Crystal	Symmetry	System	Functional	Remark	Result
VZn3Ga3	R-3m	-	DFT (LDA)	-	elastic stiffness coefficient c33 224.2 GPa; elastic stiffness coefficient c44 59.54 GPa; Poisson's ratio (Voigt–Reuss–Hill average) 0.250; aggregate compressional wave velocity VP 5.441 km s⁻¹; isotropic aggregate VS 3.142 km s⁻¹; Debye temperature from elastic wave velocities 423.9 K
CaSnO3	R-3	Bi substituting for Ca, 1 in 8	DFT-r2SCAN	-	energy of substitution 6.87 eV
Co3Ni2	R-3m	-	DFT-r2SCAN	-	average volume per atom 10.7 Å3/atom
Hg2Zn3Se3Te2	R3m	-	MACE-MPA-0 (machine-learned potential)	-	formation enthalpy -0.41 eV atom⁻¹
WTiSiC3	P3m1	(11-20) surface, 7.9 Å film	DFT-HSE06	-	electronic density of states near the Fermi level (within about 0.2 eV) 0.250 states/eV per atom
Cr2Al	P-3m1	(10-10) surface, 3.5 Å thick film	DFT-HSE06	-	calculated Eg 0.00 eV
RuCo3	P-6m2	-	PBEsol+DMFT	-	highest long-lived on-site d-electron moment in the paramagnetic (PM) phase 0.739 μ_B; max. instantaneous d moment 1.620 μ_B; quasi-particle mass in units of the bare band mass 1.926
V2Co2Au	P4/mbm	-	DFT-PBEsol	-	average volume per atom 12.4 Å3/atom
MgZrO3	R-3	(11-20) surface, 8.0 Å film	HISS	-	ionization potential 7.95 eV
braggite PdPt3S4	-	neutral missing platinum atom (site 1 of 2), 32-atom supercell, referenced to the pure elements	WC	doubtful: it includes the strain energy of another functional's geometry	formation enthalpy 2.10 eV
Ni4AgAl5	P4/mmm	(110) surface, 4.1 Å thick film	HSE03	-	calculated Eg 0.00 eV
CoCu5Sn6	R-3	(11-20) surface, 10.6 Å thick film	BEEF-vdW	doubtful: it includes the strain energy of another functional's geometry	specific surface energy 0.88 J m-2
Sr2Ti3O8	C2/m	-	DFT-r2SCAN	-	calculated maximum gap around the Fermi energy 3.253 eV; calculated energy gap between occupied and unoccupied states 3.253 eV
In2Se5	C2/m	-	HSE06+D3(BJ)	-	calculated Eg 1.57 eV
ordered Ba0.5Ca0.5Au	P4/mmm	-	DFT-PBEsol	without LO-TO splitting	maximum zone-center phonon frequency (no LO-TO splitting) 181 cm-1
Zn13Al2	R-3m	neutral interstitial hydrogen, Al-rich limit, 30-atom supercell	optPBE-vdW	doubtful: it includes the strain energy of another functional's geometry	formation enthalpy 1.62 eV